1. amorphous InGaZnO4 of low density (4.75 g/cm³), O atom (bonded to 1 In and 2 Ga at 1.86 to 2.14 Å), defect-free, quenched sample 4: r2SCAN (remark: such values missed their lab check; a learned potential made the glass) quadrupole coupling C_Q of ¹⁷O 5.80 MHz, field-gradient asymmetry η 0.52